Simulation summary

At the DFT (PBEsol) level, gallium niobate (I4_1md) shows a second-order elastic constant C13 of 156.4 GPa, a second-order elastic constant C33 of 393.0 GPa, a second-order elastic constant C44 of 73.60 GPa, a Poisson's ratio (Voigt–Reuss–Hill average) of 0.322, a vL (polycrystal) of 7.523 km s⁻¹ and a polycrystalline transverse sound velocity of 3.858 km s⁻¹. At the RPA@r2SCAN level, Sc2TeSe (R-3m) shows a formation enthalpy of -1.5 eV atom⁻¹. At the WC level, SrAgBi (P6_3mc) (remark: without LO-TO splitting) shows a highest optical phonon frequency at Γ of 148 cm⁻¹. According to PBEsol+SOC, NaFeO3 (R-3c) (same cell size and shape as NaRuO3) has a maximum atom-resolved spin moment of 2.242 μB and a highest atom-resolved orbital moment mL in absolute value of 0.000 μB.